Computed values

(110) F6 K1 Mn1 Rb1 surface (space group No. 216), film thickness 11.8 Å by vdW-DF-C09 (remark: doubtful: it includes the strain energy of another functional's geometry) → surface energy 0.3 J/m²
YAgS2 (space group P-421m), (001) surface, 8.2 Å film by HISS (remark: doubtful: it includes the strain energy of another functional's geometry) → surface energy 0.6 J/m²